Compound  Case  Method  Remark  W 4f7/2 XPS shift due to initial-state effects, relative to W with 6 bonded F neighbors in WF6 vapor [eV]
clean InAs(110) surface  W atom (in F5W; bonded to 5 F, and to As of the surface) of the adsorbed product of the step WF6 → WF5* + F*, coverage 0.64 per nm²  r²SCAN ΔSCF on r²SCAN+rVV10 geometries  not checked against measurements; the product may have lower forms; less sure for a transition metal in a compound  -1.66